crystal & symmetry & case & functional & remark & result \\
\hline
Si (silicon) & No. 63 & - & GFN1-xTB (tight binding) & doubtful & mean density of states in a window of roughly ±0.4 eV centred on E$_{F}$ 0.659 states/eV per atom; ΔE relative to Pm-3m -2.92 meV/atom \\
ordered ZrS$_{0.5}$Se$_{1.25}$Te$_{0.25}$ & No. 156 & - & sX-LDA & - & mean density of states in a window of roughly ±0.4 eV centred on E$_{F}$ 0.174 states/eV per atom \\
Y$_{2}$Co$_{6}$Al$_{3}$B & No. 187 & - & DFT (PBEsol) & - & mean density of states in a window of roughly ±0.4 eV centred on E$_{F}$ 0.979 states/eV per atom \\
Co$_{3}$Au$_{3}$Sn$_{2}$ & No. 6 & uniaxially strained by -1% along [010] & DFT (r2SCAN) & - & mean density of states in a window of roughly ±0.4 eV centred on E$_{F}$ 0.563 states/eV per atom; max. atomic spin moment m$_{s}$ 1.701 μB \\
CsLiHgF$_{6}$ & No. 163 & - & DFT (r2SCAN) & - & mean density of states in a window of roughly ±0.4 eV centred on E$_{F}$ 0.602 states/eV per atom; energy relative to the P312 ordering -0.068 meV/atom \\
Li$_{7}$Mg$_{5}$Ni$_{4}$Ag$_{2}$ & No. 8 & - & hybrid DFT (HSE06) & - & mean density of states in a window of roughly ±0.4 eV centred on E$_{F}$ 0.316 states/eV per atom \\
SrPd$_{4}$O$_{8}$ & No. 166 & +3% (0001) biaxial strain & AM05 & doubtful: the average over energy may be far from the value at the Fermi level itself, and can even change the other way & mean density of states in a window of roughly ±0.4 eV centred on E$_{F}$ 0.744 states/eV per atom \\
V$_{3}$IrGaTe$_{8}$ & No. 160 & - & TM & - & mean density of states in a window of roughly ±0.4 eV centred on E$_{F}$ 0.477 states/eV per atom; near-E$_{F}$ spin polarization -34.50 %; max. atomic spin moment m$_{s}$ 0.558 μB \\
InBSbAs & No. 25 & - & vdW-DF-C09 & - & mean density of states in a window of roughly ±0.4 eV centred on E$_{F}$ 0.171 states/eV per atom \\
Mn$_{5}$PdCo$_{6}$ & No. 65 & - & DFT (r2SCAN) & doubtful: the average over energy may be far from the value at the Fermi level itself, and can even change the other way & mean density of states in a window of roughly ±0.4 eV centred on E$_{F}$ 0.951 states/eV per atom \\
HfNbSnS$_{6}$ & No. 149 & - & DFT-LDA & - & mean density of states in a window of roughly ±0.4 eV centred on E$_{F}$ 0.248 states/eV per atom \\
VTi$_{2}$Si$_{3}$C$_{6}$ & No. 156 & uniaxially strained by -1% along [11-20] & hybrid DFT (HSE06) & - & mean density of states in a window of roughly ±0.4 eV centred on E$_{F}$ 0.178 states/eV per atom \\